First-principles data

Formula, Symmetry, Theory, Result
In3Al5P6As2, R3m, r²SCAN, lowest q = 0 optical phonon frequency ν_opt (minus sign if imaginary) 32.50 1/cm; phonon thermal conductivity perpendicular to the c-axis at room temperature 30.95 W/m·K
Ag2Hf2NbPO10, No. 5, BLYP, V/N 15.2 Å3/atom